Computed values

Formula & Symmetry & Case & Functional & Substitution energy [eV] \\
\hline
S1 Se7 W4 & Pm, no. 6 & substitutional I on the Se site (site 2 of 7), 1 in 14 & r²SCAN+D3(BJ) & 2.04 \\